Computed values

| compound | symmetry | system | theory | remark | isotropic ¹¹⁵In hyperfine coupling a [MHz] | axial ¹¹⁵In hyperfine coupling b (A∥ = a + 2b) [MHz] |
|---|---|---|---|---|---|---|
| bixbyite In2O3 | - | Cu_{In} center, charge -1, spin 1/2, on the In site with 6 O at a mean 2.19 Å, about C2 symmetry, nucleus: In with 6 O at 2.15 to 2.23 Å, 3.29 Å from the atom with the most spin, mean of 2 alike | r2SCAN on HSE06 geometries | the isotropic part lacks core polarization | -35.5 | 0.63 |
| InGaZnO4 | No. 10 | V_{Zn} center, Ga and Zn ordered in rows, charge -1, spin 1/2, about Cs symmetry, nucleus: In with 6 O at 2.13 to 2.21 Å, 2.2 Å from the atom with the most spin | hybrid DFT (HSE06) | this charge is never the stable one; the isotropic part lacks core polarization | -138 | -0.76 |